First-principles data

[LDA] BiInMgSn, (110) thin film, about 7 Å thick (on the ordered crystal's own axes): electronic density of states near the Fermi level (within about 0.2 eV) = 0.561 states/eV per atom
[HSE06] (010) Cu2FePt3 surface (Cmmm, #65), 11.7 Å film: electronic density of states near the Fermi level (within about 0.2 eV) = 0.301 states/eV per atom, spin polarisation of the electronic states near the Fermi level = 3.11 %, largest atomic spin magnetic moment = 3.819 μB
[HSEsol] (11-20) AlCZr2 surface (R-3m, #166), 4.9 Å film: electronic density of states near the Fermi level (within about 0.2 eV) = 0.546 states/eV per atom
[mBEEF] (110) MgPtZr2 surface (P4mm, #99), 11.7 Å film: electronic density of states near the Fermi level (within about 0.2 eV) = 0.709 states/eV per atom
[vdW-DF3-opt1] GeIn2La3 (P-3m1, #164): electronic density of states near the Fermi level (within about 0.2 eV) = 0.538 states/eV per atom
[HSE06] AgCuLa2 (Pmc2_1, #26): electronic density of states near the Fermi level (within about 0.2 eV) = 0.516 states/eV per atom
[r²SCAN] (110) Al2CuNiRu surface (I4mm, #107), 6.3 Å film: electronic density of states near the Fermi level (within about 0.2 eV) = 0.517 states/eV per atom
[optPBE-vdW] Y3AlSe2, (001) film, about 13 Å thick (on the ordered crystal's own axes): electronic density of states near the Fermi level (within about 0.2 eV) = 0.242 states/eV per atom
[LDA+SOC] (110) CoCu2Ni3 surface (P4mm, #99), 3.5 Å film: electronic density of states near the Fermi level (within about 0.2 eV) = 1.435 states/eV per atom, largest atomic spin magnetic moment = 1.776 μB, largest orbital moment magnitude on any atom = 0.113 μB
[optB88-vdW] (11-20) InMg2N surface (R-3m, #166), 6.4 Å film: electronic density of states near the Fermi level (within about 0.2 eV) = 0.201 states/eV per atom
[v2-sregTM] (11-20) BaP2Pt2Y surface (P-3m1, #164), 8.2 Å film (remark: doubtful): electronic density of states near the Fermi level (within about 0.2 eV) = 0.700 states/eV per atom
[PBEsol] (100) In3Sr2 surface (Fdd2, #43), 5.6 Å film: electronic density of states near the Fermi level (within about 0.2 eV) = 0.782 states/eV per atom